Computed values

We ran r2SCAN on Au₂Pd₅Mg in Pbam, No. 55 and found that its unscreened plasma energy of free electrons is 4.29 eV, its least unscreened plasma energy over polarisations is 4.12 eV, its plasmonic quality −ε1/ε2 at 633 nm is 0.45, its sunlight absorbed by an opaque piece is 34 %, its daylight through a 10 nm film is 27 % and its width of hyperbolic range is 0.00 eV.

We ran r2SCAN on ReLa₂LiO₆ in P2₁/c, No. 14 and found that its quadrupole coupling size (La) is 46.8 MHz, its highest NQR line (La) is 9.64 MHz, its field gradient Vzz (Re) is -18.8 ×10²¹ V/m², its field gradient's asymmetry (Re) is 0.41, its quadrupole coupling size (Re) is 880 MHz and its highest NQR line (Re) is 256 MHz.

We ran r2SCAN on LaCN₂Cl in P2₁/m, No. 11 and found that its elastic constant (C11) is 194 GPa, its elastic constant (C12) is 71.5 GPa, its elastic constant (C13) is 35.7 GPa, its elastic constant (C22) is 136 GPa, its elastic constant (C23) is 57.4 GPa and its elastic constant (C33) is 110 GPa.

We ran HSE06 on Ti₃Cu₂O₈ in C2/m, No. 12 and found that its calculated least direct gap is 3.74 eV.